DFT results

Task: estimate the r²SCAN+U result for zincochromite (ZnCr2O4).
Answer: phonon mean free path at 50% cumulative lattice thermal conductivity at 300 K (BTE, r2SCAN+U) 250.1 nm and r2SCAN+U BTE 4ph share of heat-carrying phonon scattering at T = 300 K 4.0 %

Q: What does HSE06 give for Y5CuS4 (C2/m)?
A: The phonon mean free path at 50% cumulative lattice thermal conductivity at 300 K (BTE, HSE06) is 76.5 nm and the relative contribution of four-phonon processes to the scattering of heat-carrying modes at 300 K, from the Boltzmann transport equation with HSE06 is 7.7 %.

Q: What does r²SCAN+D4 give for LiZrSb (#129)?
A: The magnetic moment is 0.00 μB per atom.

Q: What does r2SCAN give for Ag2GaAlSe2S2 (#5)?
A: The formation energy per atom is -0.70 eV atom⁻¹.

Task: estimate the r2SCAN result for the (2-1-11) surface plane of Hf6CN2 (#162).
Answer: workfunction 4.04 eV

Task: estimate the r2SCAN result for Pr3Rh2Sn7 (Cmmm).
Answer: shear modulus 34 GPa and modulus of elasticity 90 GPa

Q: What does r2SCAN give for LuPtSi2 (#63)?
A: The formation energy per atom is -0.94 eV atom⁻¹.

Task: estimate the HSE06 result for Ag2CdSnSeS3 (Cm).
Answer: calculated electronic band gap 1.13 eV